{"compound": "MnNa2GeS4", "space_group": "I-4, #82", "method": "r²SCAN", "distance to the next valence band of its spin [eV]": 0.35}